DFT results

Pt2S3Se, Bi substituting for Pt (site 3 of 3) in a sheet, 1 in 12 by r²SCAN -> cell length a 3.600 Å, cell length b 12.46 Å, distance between the outermost atomic planes 3.110 Å, average nearest-neighbor distance at the 6-coordinate dopant site 2.735 Å, areal strain based on area per atom 1.314 %
L12 CrPt3, Au-for-Cr substitution (Au_Cr), 1-in-8 replacement by PBEsol -> cell length a 3.873 Å, average nearest-neighbor distance at the 12-coordinate dopant site 2.798 Å, relative change in mean atomic volume 0.856 %
MgTaIrZn in F-43m, (110) surface plane, 13.3 Å slab by HISS -> work function 4.42 eV
Cd2Zn4S3Se3 in P3m1, Te-for-S substitution (Te_S) (site 1 of 3), 1-in-12 replacement by SG4 -> substitution energy 0.64 eV
Yb9Si14Ge in R3 by r2SCAN-L -> density of electronic states g(E) within roughly 0.4 eV on either side of the Fermi level 0.363 states/eV per atom
Ca6Mg6Pd11AuGa12 in P31m by HISS -> density of electronic states g(E) within roughly 0.4 eV on either side of the Fermi level 0.339 states/eV per atom
SnGe5SSe5 in Pm by PBEsol (remark: doubtful: the gap is so narrow that the bands may be crossed or inverted) -> calculated band gap 0.14 eV
La6AlTe2 in P-62m, (10-10) surface plane, 22.4 Å slab by r²SCAN -> density of electronic states g(E) within roughly 0.2 eV on either side of the Fermi level 1.248 states/eV per atom